Crystal & System & Theory & Remark & Result \\
\hline
bare (111)-oriented copper surface & Si atom (in ClH2Si; bonded to 2 H and Cl, and to 3 Cu of the surface) of reacted SiH3Cl (split into ClH2Si (on Cu) and H (on Cu)), coverage 1.14 per nm² & r²SCAN on r²SCAN+rVV10 geometries & other products may be lower & Bader effective charge of silicon in the ground state 1.83 e; Bader charge on core-ionised Si, counting the hole's positive charge 0.91 e; gain in QTAIM electron population of the adsorbate due to the core hole (exaggerates the charge transfer) 1.03 \\
defect complex of an oxygen vacancy and an added nitrogen atom near the a-HfO$_2$/a-In$_3$GaZn$_2$O$_8$ heterointerface & 6.4 Å into the amorphous In3GaZn2O8 from interface 1 & r2SCAN meta-GGA & one site in one model; the glass itself may hold the carrier; includes a wider rearrangement of the stack; the same calculation in HSE06 missed its lab check & (+3/+2) charge transition level above the a-In$_3$GaZn$_2$O$_8$ VBM 0.34 eV; (+2/0) charge transition level above the a-In$_3$GaZn$_2$O$_8$ VBM 0.89 eV; (+2/-1) charge transition level above the a-In$_3$GaZn$_2$O$_8$ VBM 0.90 eV \\
sapphire (alumina) & interstitial tungsten atom, charge +1, spin 1/2, about Ci symmetry, nucleus: Al with 6 O at 1.83 to 1.98 Å, 3.68 Å from the atom with the most spin, mean of 2 alike & HSE06 hybrid DFT & the isotropic part lacks core polarization & aluminum-27 A-tensor principal value closest to zero 9.43 MHz; aluminum-27 A-tensor principal value ranked second by magnitude 9.50 MHz; largest-magnitude principal value of the ²⁷Al hyperfine tensor 12.0 MHz \\
the gas-phase dissociative ionization e⁻ + CH2Cl2 → CH2Cl⁺ + Cl + 2 e⁻ & - & ωB97M-V//ωB97X-D3(BJ) & - & thermochemical threshold at 0 K 12.03 eV \\
amorphous phase of In-Ga-Zn-O with 3:1:2 cation stoichiometry & O atom (bonded to 1 In, 1 Ga and 2 Zn at 1.91 to 2.11 Å), defect-free, quenched sample 1 & HSE06 on r²SCAN geometries & such values missed their lab check; a learned potential made the glass & ¹⁷O quadrupolar coupling constant C_Q 1.78 MHz \\
splitting of surface-bound Ta(NH$_3$)I into surface-bound TaI and NH$_3$ on the nitrogen-terminated (10$\bar{1}$1) face of the epsilon phase of TaN & - & RPBE//rev-vdW-DF2 & this method puts whole depositions too far uphill & reaction energy at infinite separation of the adsorbed species -0.40 eV \\
free pair of neutral argon and tantalum atoms & lowest electronic state found, classical scattering by the repulsive part of the potential, Ta striking Ar at rest, by laboratory energy & scalar-relativistic r²SCAN & not checked against measurements & elastic stopping cross section at 553 eV 705 eV Å²; elastic stopping cross section at 1659 eV 1280 eV Å²; elastic stopping cross section at 5530 eV 2280 eV Å²; elastic stopping cross section at 16589 eV 3530 eV Å² \\
non-crystalline InGaZnO$_4$ formed by cooling at 3 kelvin per picosecond & O atom (neighbours In at 2.05 Å (which has 5 O), In at 2.06 Å (4 O), In at 2.17 Å (5 O); 3.0 Å from the defect) at an O vacancy (charge +2; the missing O was bonded to 2 In, 1 Ga and 1 Zn; nearest metals In at 2.4 Å, In at 2.5 Å, Zn at 2.5 Å, Ga at 2.9 Å and Ga at 3.4 Å), 1 eV broadening, energy scale calibrated to ZnO's measured peak & r²SCAN with half a core hole & such values missed their lab check; a learned potential made the glass & onset energy of the oxygen K-edge NEXAFS spectrum at the 0.25 Mb level 530.76 eV; centre of gravity of the oxygen K-edge X-ray absorption spectrum over 528–548 eV 537.91 eV; O K-edge XAS peak position (1st of 2 peaks) 533.0 eV; O K-edge XAS peak position (peak 2 of 2) 535.8 eV \\
amorphous In-Zn-O with In:Zn = 1:1 & O atom (neighbours Zn at 1.87 Å (which has 4 O), Zn at 2.00 Å (4 O), In at 2.23 Å (5 O), In at 2.40 Å (6 O)), defect-free, quenched sample 1, 1 eV broadening, energy scale calibrated to ZnO's measured peak & LAK with a full core hole on r²SCAN geometries & not checked against measurements; a learned potential made the glass & X-ray absorption cross-section σ at O K-edge peak 1 of 5 0.89 Mb; O K-edge XANES peak height (absolute cross section, 2nd of 5 peaks) 0.88 Mb; σ$_{peak}$ (O K-edge XAS, peak 3 of 5) 0.82 Mb; cross section at the 4th of 5 maxima in the O K-edge XANES 0.43 Mb; cross section at the 5th of 5 maxima in the O K-edge XANES 0.47 Mb \\
amorphous In2O3 & O atom (bonded to 3 In; 3.51 Å from the defect) at interstitial H (charge -1; as H on metal; nearest metals In at 1.8 Å, In at 2.2 Å, In at 2.8 Å, In at 3.4 Å and In at 3.5 Å) & r2SCAN meta-GGA & not checked against measurements; a learned potential made the glass; usually not the lowest form at this charge; without the cell's charged background, about 0.2 eV higher per unit of positive charge; with the core hole its sign may differ & initial-state chemical shift of the O 1s binding energy from its mean in the defect-free film -0.19 eV; defect-induced initial-state shift in the O 1s binding energy of the same atom -0.08 eV \\
a-TiO$_2$ slab with 4.1 surface OH per nm² & reaction O-H* + Ru(EtCp)(NC4H4) → O-Ru(NC4H4)* + EtCpH (Ru(EtCp)(NC4H4) = (ethylcyclopentadienyl)(pyrrolyl)ruthenium), 1.46 nm² cell, gas at 10 Pa & transition-state theory on HSE06-D3(BJ)//r²SCAN+rVV10 & r2SCAN+rVV10 missed its lab check on sticking probabilities; one patch of a glass that a learned potential made; other bonds change too; the product can fall back, so it assumes a further step that takes 1 s; the saddle may be that of another motion; with estimated vibrations & log10 of the net turnover frequency in s⁻¹ at 150 °C, neglecting competing reactions -22.7; log10 of the net turnover frequency in s⁻¹ at 250 °C, neglecting competing reactions -18.3; log10 of the net turnover frequency in s⁻¹ at 350 °C, neglecting competing reactions -15.9; log10 of the net turnover frequency in s⁻¹ at 450 °C, neglecting competing reactions -15.6 \\
the gas-phase reaction PCl2(hmds) → PCl2 + hmds & hmds: bis(trimethylsilyl)amido & a collision-limit estimate on ωB97M-V//PBE0-D3(BJ) & not checked against measurements & upper limit of log10 k∞ (k∞ in s⁻¹) at 200 °C -18.9; upper limit of log10 k∞ (k∞ in s⁻¹) at 300 °C -11.9; upper limit of log10 k∞ (k∞ in s⁻¹) at 400 °C -7.1 \\
formation of Mo(NH$_2$)* and HI* from Mo(NH$_2$)(HI)* on the Mo/N-terminated (001) facet of β-phase Mo$_2$N & - & rev-vdW-DF2 & this method puts whole depositions too far uphill & reaction energy at infinite separation of the adsorbed species 0.16 eV \\
h-boron nitride & hydrogen-vacancy pair ($\mathrm{H_{i}}$–$\mathrm{Va_{B}}$), at the measured lattice, charge 0, spin 1, about C2v symmetry, nucleus: N with 2 B at 1.40 Å, with the most spin, mean of 2 alike & r²SCAN on HSE06 geometries & - & ¹⁴N NQCC 4.51 MHz; spin-up minus spin-down electron count in the atom's Voronoi cell 0.772 electrons \\
As-doped 2H-WSe$_2$ (P63/mmc) with 1.56% of Se sites substituted (5.0×10²⁰ cm⁻³) & bulk layered crystal, periodic array of neutral dopants, at the undoped r2SCAN+rVV10 lattice, no spin-orbit coupling & LAK on r²SCAN+rVV10 geometries & not checked against measurements & number of free holes per dopant atom 1 \\
first intermediate in the aqueous cleavage of the Si-N bond of SiH2(NH2)-NHSiH3 (a cluster model of hydrogen-rich nitride or polysilazane) by water (helped by H3PO4) & 3 further explicit waters, etchant at 1 mol/L, associative path; at this point: adduct & ωB97M-V/SMD//B3LYP-D4 & - & WBI of the Si–N bond to the leaving group 0.80; IAO partial charge of the central Si 1.25 e; IAO atomic charge on the departing N atom -1.18 e; Si-O Wiberg bond order (new bond) 0.44 \\